Computed values

We ran r2SCAN on HSE06 geometries on a substitutional carbon impurity at the oxygen site neighboring a substitutional yttrium impurity at the aluminum site (CO–YAl) in α-aluminum(III) oxide (charge 0, spin 1, about C1 symmetry, nucleus: O with 4 Al at 1.85 to 1.99 Å, 2.63 Å from the atom with the most spin) and found that its e²qQ/h for ¹⁷O is 2.38 MHz and its spin density integrated over the atom's Voronoi cell is 0.052 electrons. We ran r2SCAN on HSE06 geometries on a substitutional hafnium impurity at the zirconium site neighboring a substitutional magnesium impurity at the zirconium site (HfZr–MgZr) in monoclinic zirconium(IV) oxide in #14 (charge -1, spin 1/2, about C1 symmetry, nucleus: O with 3 Zr at 2.03 to 2.18 Å, 2.87 Å from the atom with the most spin) (remark: this charge is never the stable one) and found that its e²qQ/h for ¹⁷O is -1.06 MHz and its spin density integrated over the atom's Voronoi cell is 0.039 electrons. We ran DD-PBE0 on HSE06 geometries on a substitutional sodium impurity at the magnesium site neighboring an oxygen-site vacancy (NaMg–VO) in rock-salt magnesium monoxide (charge 0, spin 1/2, about C4v symmetry, nucleus: O with 6 Mg at 2.09 to 2.13 Å, 2.09 Å from the atom with the most spin, mean of 4 alike) (remark: the sign means little, as η is near 1) and found that its e²qQ/h for ¹⁷O is -0.47 MHz. We ran DD-PBE0 on HSE06 geometries on a substitutional magnesium impurity at the hafnium site neighboring a substitutional zirconium impurity at the hafnium site (MgHf–ZrHf) in monoclinic hafnium(IV) oxide in #14 (charge -1, spin 1/2, about C1 symmetry, nucleus: O with 3 Hf at 2.04 to 2.18 Å, 2.71 Å from the atom with the most spin) (remark: this charge is never the stable one; the sign means little, as η is near 1) and found that its e²qQ/h for ¹⁷O is 1.31 MHz. When a substitutional yttrium impurity at the hafnium site neighboring a hydrogen interstitial (Y_{Hf}–H_{i}) in zircon-type hafnium(IV) silicate (charge +1, spin 1/2, about C1 symmetry, nucleus: O with 1 Si at 1.66 Å and 2 Hf at 2.20 to 2.26 Å, 2.43 Å from the atom with the most spin) is calculated with r2SCAN on HSE06 geometries, the e²qQ/h for ¹⁷O is 3.25 MHz and the spin density integrated over the atom's Voronoi cell is 0.261 electrons. We ran DD-PBE0 on HSE06 geometries on a substitutional scandium impurity at the hafnium site neighboring an oxygen-site vacancy (ScHf–VO) in hafnium zirconate (HfZrO4) in #7 (polar orthorhombic phase, Hf and Zr in alternate (001) planes, charge +2, spin 1/2, on the O site with 2 Hf and 1 Zr at a mean 2.11 Å, about C1 symmetry, nucleus: O with 2 Zr at 2.02 to 2.30 Å and 1 Hf at 2.11 Å, 2.54 Å from the atom with the most spin) (remark: the sign means little, as η is near 1) and found that its e²qQ/h for ¹⁷O is 2.13 MHz. When a substitutional gallium impurity at the titanium site neighboring an oxygen-site vacancy (GaTi–VO) in rutile titanium(IV) oxide (charge 0, spin 1/2, about C1 symmetry, nucleus: O with 3 Ti at 1.86 to 2.01 Å, 2.01 Å from the atom with the most spin) is calculated with r2SCAN on HSE06 geometries (remark: the defect's images may have set the spin's place; the sign means little, as η is near 1), the e²qQ/h for ¹⁷O is -1.16 MHz. When a substitutional yttrium impurity at the zirconium site neighboring an oxygen-site vacancy (YZr–VO) in tetragonal zirconium(IV) silicate (ZrSiO4) in #141 (charge 0, spin 1/2, about Cs symmetry, nucleus: O with 1 Si at 1.63 Å and 2 Zr at 2.13 to 2.32 Å, 3.31 Å from the atom with the most spin, mean of 2 alike) is calculated with DD-PBE0 on HSE06 geometries (remark: this charge is never the stable one; the sign means little, as η is near 1), the e²qQ/h for ¹⁷O is -2.94 MHz. When a substitutional nitrogen impurity at the oxygen site neighboring a substitutional sulfur impurity at the oxygen site (NO–SO) in beta-gallium sesquioxide in #12 (charge 0, spin 1/2, on the O site with 3 Ga at a mean 1.91 Å and the O site with 3 Ga at a mean 1.87 Å, about C1 symmetry, nucleus: O with 3 Ga at 1.85 to 1.97 Å, 2.64 Å from the atom with the most spin) is calculated with r2SCAN on HSE06 geometries (remark: this charge is never the stable one), the e²qQ/h for ¹⁷O is 5.20 MHz and the spin density integrated over the atom's Voronoi cell is 0.068 electrons.